| compound | system | theory | remark | result |
|---|---|---|---|---|
| reaction of HCl with GaCl2(H2O)–AsH2 (model compound for GaAs) that cleaves the Ga–As linkage in aqueous solution | 3 further explicit waters, etchant at 1 mol/L, its parts already together, a path on which the metal first binds the new group | ωB97M-V/C-PCM//B3LYP-D4 | this method missed its lab check; in ωB97M-V/SMD it lies below a neighboring minimum, so is no barrier from that side; includes the metal's uptake of water; the metal may hold too few waters | Gibbs energy of the third transition state relative to the separated reactants (Ga-As breaks, 25 °C) -12.1 kJ/mol |
| reaction of HF with Si(OSiH3)(OH)2–OH (model compound for SiO2) that cleaves the Si–O linkage in aqueous solution | 3 further explicit waters, etchant at 1 mol/L, associative path | r2SCAN-D4/SMD//B3LYP-D4 | this method missed its lab check | Gibbs energy of the third transition state relative to the separated reactants (Si-O breaks, 25 °C) 29.1 kJ/mol; Gibbs energy of the product complex relative to the separated reactants (25 °C) -8.7 kJ/mol |
| Si–N bond rupture upon H2SO4 attack on the silicon nitride model compound Si(NHSiH3)2(OH)-NHSiH3 in aqueous media | 3 further explicit waters, etchant at 1 mol/L, its parts already together, associative path | ωB97M-V/SMD//B3LYP-D4 | this method missed its lab check | Gibbs energy of the third transition state relative to the separated reactants (Si-N breaks, 25 °C) 7.6 kJ/mol; Gibbs energy of the product complex relative to the separated reactants (25 °C) -43.2 kJ/mol |
| reaction of H3PO4 with Sc(OH)2(H2O)–NHSc(OH)2(H2O) (model compound for ScN) that cleaves the Sc–N linkage in aqueous solution | 3 further explicit waters, etchant at 1 mol/L, a path on which the metal first binds the new group | ωB97M-V/C-PCM//B3LYP-D4 | this method missed its lab check; no saddle was found, so a constrained structure stands in for it; includes the metal's uptake of water; the metal may hold too few waters; forms with a further bridge, which can be much lower, were left out | Gibbs energy of the third transition state relative to the separated reactants (Sc-N breaks, 25 °C) -100.7 kJ/mol |
| aqueous etch step in which acetic acid breaks the Ga-P bond of the GaP model cluster Ga(OH)2(H2O)-PH2 | 3 further explicit waters, etchant at 1 mol/L, a path on which the metal first binds the new group | r2SCAN-D4/SMD//B3LYP-D4 | this method missed its lab check; in ωB97M-V/SMD it lies below a neighboring minimum, so is no barrier from that side; includes the metal's uptake of water; the metal may hold too few waters | Gibbs energy of the third transition state relative to the separated reactants (Ga-P breaks, 25 °C) -11.2 kJ/mol |
| the aqueous cleavage of the Si-Ge bond of SiH2(GeH3)-GeH3 (a cluster model of SiGe) by HF2⁻ with NH4⁺ | 3 further explicit waters, etchant at 1 mol/L, its parts already together, associative path | ωB97M-V/C-PCM//B3LYP-D4 | this method missed its lab check; no saddle was found, so a constrained structure stands in for it | Gibbs energy of the third transition state relative to the separated reactants (Si-F forms and H transfer, 25 °C) 93.0 kJ/mol |
| splitting of the Si–O bond of SiF3-OB(OH)2 (a molecular model of borosilicate glass) on reaction with HF in water | 3 further explicit waters, etchant at 1 mol/L, associative path | PBE0-D3(BJ)/SMD//B3LYP-D4 | this method missed its lab check; in ωB97M-V/SMD it lies below a neighboring minimum, so is no barrier from that side | Gibbs energy of the third transition state relative to the separated reactants (H transfer, 25 °C) 8.7 kJ/mol |
| aqueous-phase silicon–oxygen bond cleavage by HF with participation of H3O⁺ in hydrogen silsesquioxane modeled as the SiH3–OSiH3 cluster | 3 further explicit waters, etchant at 1 mol/L, its parts already together, associative path | ωB97M-V/SMD//B3LYP-D4 | this method missed its lab check; no saddle was found, so a constrained structure stands in for it | Gibbs energy of the third transition state relative to the separated reactants (Si-O breaks, 25 °C) 29.0 kJ/mol |